First-principles data

hexagonal La₂O₃, complex formed by Zr incorporated on the La sublattice and an O-site vacancy (ZrLa–VO), charge +2, spin 1/2, on the O site with 4 La at a mean 2.39 Å, about C3v symmetry, nucleus: La with 7 O at 2.35 to 2.93 Å, 3.82 Å from the atom with the most spin, mean of 6 alike / HSE06 (remark: hardly checked against measurements for such a metal; the orbital term is left out, and may be large; the isotropic part lacks core polarization) / smallest-magnitude principal value of the ¹³⁹La hyperfine tensor 10.2 MHz / ¹³⁹La A-tensor principal component (intermediate in magnitude) 10.4 MHz / largest-magnitude principal value of the ¹³⁹La hyperfine tensor 11.1 MHz